SrPdZn11 [C2/m, no. 12] by DFT (r2SCAN) => density of states at the Fermi level 0.36 per eV per atom
ScRu6As4 [P-6m2] by DFT (r2SCAN) => density of states at the Fermi level 0.44 per eV per atom
Nb2RhAu [P4/mmm, no. 123] by DFT (r2SCAN) => density of states at the Fermi level 0.81 per eV per atom
Ag7PdF12 [R-3, no. 148] by DFT (r2SCAN) => density of states at the Fermi level 0.24 per eV per atom
bismuth nickelate (BiNiO3) [R-3, no. 148] by r2SCAN+U => density of states at the Fermi level 0.27 per eV per atom
Fe5Ga [C2/m, no. 12] by DFT (r2SCAN) => density of states at the Fermi level 0.47 per eV per atom
La2ZnGe3 [Pmm2] by DFT (r2SCAN) => density of states at the Fermi level 0.31 per eV per atom
CrNiPd4 [C2/m, no. 12] by DFT (r2SCAN) => density of states at the Fermi level 0.87 per eV per atom
Rh2Ir2Pt [P-3m1, no. 164] by DFT (r2SCAN) => density of states at the Fermi level 1.50 per eV per atom
Ag2In4Sn [Cm, no. 8] by DFT (r2SCAN) => density of states at the Fermi level 0.41 per eV per atom
LiBa2AlSi2 [Ibam, no. 72] by DFT (r2SCAN) => density of states at the Fermi level 0.078 per eV per atom
ScZrSe2 [Imm2, no. 44] by DFT (r2SCAN) => density of states at the Fermi level 0.33 per eV per atom